Calculations on an O atom (bonded to 1 In and 2 Ga; 3.74 Å from the defect) at interstitial H (charge +1; as a hydroxyl; nearest metals Zn at 2.2 Å, Zn at 2.4 Å, In at 2.5 Å, Ga at 2.7 Å and Ga at 2.8 Å) in amorphous-phase InGaZnO4 with DFT-r2SCAN (remark: such values missed their lab check; a learned potential made the glass) yield a quadrupole coupling C_Q of ¹⁷O of 4.40 MHz and a field-gradient asymmetry η of 0.06.